1. trigonal indium gallium phosphide (InGa2P3) in P3m1, +0.8% biaxial strain parallel to (0001): SG4 energy relative to the unstrained cell 1.315 meV/atom, mean in-plane stress, positive in tension 1.292 GPa
2. tetragonal Pt2Cu2InSn intermetallic in I4mm: PBEsol volume 16.5 Å³ per atom
3. orthorhombic ordered AlAs0.5Sb0.5 in Pmn21: AK13 mean electronic relative permittivity 8.360, long-wavelength refractive index (mean over directions) 2.891
4. trigonal PtZrSe3Te in P3m1: HSE06 density of states within about 0.2 eV of the Fermi level 0.093 states/eV per atom